Simulation summary

loss of neutral NH$_2$ from gas-phase Bi(NH$_2$)⁻ to give Bi⁻ by ωB97M-V//ωB97X-D3(BJ) (remark: not checked against measurements) → dissociation energy D_0 1.94 eV
the gas-phase dissociation GeH(OMe)⁺ → GeH + OCH3⁺ (rearranged) by ωB97M-V//ωB97X-D3(BJ) (remark: not checked against measurements) → dissociation energy D_0 2.12 eV
the gas-phase dissociation Sb(CF3)⁻ → Sb⁻ + CF3 by ωB97M-V//ωB97X-D3(BJ) (remark: not checked against measurements) → dissociation energy D_0 2.94 eV
gas-phase dissociation SiI(OMe)3⁻ → SiI(OMe)2 + OCH3⁻ by ωB97M-V//ωB97X-D3(BJ) (remark: not checked against measurements; the ion is at best metastable) → dissociation energy D_0 3.55 eV
gas-phase dissociation SiBr(NMe2)⁻ → Si(NMe2) + Br⁻ by ωB97M-V//ωB97X-D3(BJ) (remark: not checked against measurements) → dissociation energy D_0 0.93 eV
the gas-phase dissociation GeF4(NH3)⁺ (in loosely held pieces) → GeF4⁺ + NH3 by ωB97M-V//ωB97X-D3(BJ) (remark: not checked against measurements) → dissociation energy D_0 4.98 eV
gas-phase dissociation InMe2(OPh)⁻ → InMe(OPh) + CH3⁻ by ωB97M-V//ωB97X-D3(BJ) (remark: not checked against measurements) → dissociation energy D_0 3.59 eV
gas-phase fragmentation of the GeF$_2$⁻ anion to GeF⁻ and atomic fluorine by ωB97M-V//ωB97X-D3(BJ) (remark: not checked against measurements) → dissociation energy D_0 5.44 eV
gas-phase fragmentation [CHCl$_2$I]⁻ (weakly associated fragments) → [CHClI]⁻ + Cl by ωB97M-V//ωB97X-D3(BJ) (remark: not checked against measurements) → dissociation energy D_0 3.04 eV
gas-phase reaction Rh(SiH$_3$)(CO)$_2$⁻ → Rh(SiH$_3$)(CO)⁻ + CO by ωB97M-V//ωB97X-D3(BJ) (remark: not checked against measurements) → dissociation energy D_0 1.49 eV
gas-phase dissociation BMe(NH2)2⁺ → BMe(NH2)⁺ + NH2 by ωB97M-V//ωB97X-D3(BJ) (remark: not checked against measurements) → dissociation energy D_0 2.34 eV
gas-phase fragmentation of the ZrH$_4$⁻ anion to ZrH$_3$⁻ and atomic hydrogen by ωB97M-V//ωB97X-D3(BJ) (remark: not checked against measurements; a ground state's spin is unsure) → dissociation energy D_0 3.34 eV
the gas-phase dissociation GaH(NH2)2⁺ → GaH(NH2) + NH2⁺ by ωB97M-V//ωB97X-D3(BJ) (remark: not checked against measurements) → dissociation energy D_0 6.06 eV
gas-phase dissociation Nb(NtBu)(NEt2)⁻ → Nb(NtBu) + NEt2⁻ by ωB97M-V//ωB97X-D3(BJ) (remark: not checked against measurements; a ground state's spin is unsure; spin-contaminated) → dissociation energy D_0 3.45 eV
gas-phase dissociation WOF4(NHMe2)⁻ → WF4(NHMe2)⁻ (as loosely held pieces) + O by ωB97M-V//ωB97X-D3(BJ) (remark: not checked against measurements; a ground state's spin is unsure) → dissociation energy D_0 7.95 eV
the gas-phase dissociation Si(NC4H8)⁺ → Si + NC4H8⁺ (rearranged), ligand: pyrrolidino by ωB97M-V//ωB97X-D3(BJ) (remark: not checked against measurements) → dissociation energy D_0 2.98 eV